Calculated properties

SiH₂Cl₂ adsorbed on TiN(111) terminated by a complete F layer on the sites of the next N layer, coverage 1.08 per nm², intact by r²SCAN+rVV10 (remark: an idealized termination) => d_min(Cl_ads···Ti_surf), nonbonded 4.08 angstrom, largest change in silicon-chlorine bond length on adsorption 0.002 angstrom, largest change in silicon-hydrogen bond length on adsorption 0.000 angstrom